DFT results

| formula | space group | functional | average volume per atom [A^3/atom] |
|---|---|---|---|
| Zn₃Al₂S₆ | R3, no. 146 | DFT-r2SCAN | 20.7 |